First-principles data

compound  symmetry  system  theory  remark  result
NiPt₂CoFe₂  P4mm  -  EAM (force field)  -  Voigt–Reuss–Hill shear modulus 52.17 GPa; Young's modulus (Voigt–Reuss–Hill average) 143.2 GPa; elastic stiffness coefficient c11 281.9 GPa; elastic stiffness coefficient c12 131.7 GPa; elastic stiffness coefficient c13 176.3 GPa; elastic stiffness coefficient c33 186.3 GPa
CuRh₆Mg₅  Immm  -  PET-MAD-S 1.6 (machine-learned potential)  -  volume 14.3 A^3/atom
TaWMoSe6  Cm  sheet, 1 layer  LDA  -  vacuum work function 5.55 eV
Ga₂In₅P₄As₃  Cm  S incorporated on the P sublattice (site 3 of 4), sublattice concentration 1/12  HSE06  -  calculated largest eigenvalue gap in the neighborhood of the Fermi level 0.280 eV; calculated occupied-unoccupied gap 0.000 eV
SnCuZr(010) slab  Pnma  4.3 Å thick layer  LDA  doubtful: it includes the strain energy of another functional's geometry  surface energy 1.68 J m-2
Cu₄PdTa  F4̄3m  neutral Pd vacancy, 24-atom supercell, referenced to the pure elements  r2SCAN  -  ΔEf 3.30 eV
MnTl₂Cl₆  Fm3̄m  -  PBEsol  -  E_form -1.01 eV per atom
beta-MoSi2  P6222  Ti substituting for Si, 1 in 18  HISS  -  calculated largest eigenvalue gap in the neighborhood of the Fermi level 0.356 eV; calculated occupied-unoccupied gap 0.356 eV
InNi₂La  P6₃/mmc  Sr incorporated on the La sublattice, sublattice concentration 1/8  PET-OMAD-S (machine-learned potential)  -  substitution energy 0.69 eV
nickel selenide  P3̄m1  2D sheet, 1L nanosheet  HSE06  doubtful: it includes the strain energy of another functional's geometry  E_form -0.19 eV per atom
Ni₃PdMn  Cm  -  GAM  -  electronic DOS in a window of about ±0.4 eV centered on the Fermi energy 1.152 states/eV per atom; spin polarisation near the Fermi level -58.66 %; largest atomic spin magnetic moment 3.385 μ_B
Pd₄La₂Ge₃As  P4mm  -  r2SCAN  -  electronic DOS in a window of about ±0.4 eV centered on the Fermi energy 0.479 states/eV per atom
Al₅Mo  R3̄c  Hg incorporated on the Al sublattice (next to 9 Al and 3 Mo), sublattice concentration 1/40  PBEsol  -  substitution energy 0.91 eV
In₈PAs₃Sb₄  R3m  neutral P interstitial, 48 atoms/cell  r2SCAN  -  M_tot per cell 1.014 μ_B; largest atomic spin magnetic moment 0.332 μ_B
Cu₃Ag₂  -  (101)-oriented slab, roughly 8 angstroms thick  SG4  -  electronic DOS in a window of about ±0.2 eV centered on the Fermi energy 0.348 states/eV per atom
WC-type ZrSe  -  neutral H interstitial, 54 atoms/cell  r2SCAN  -  largest host-atom relaxation distance 0.038 Å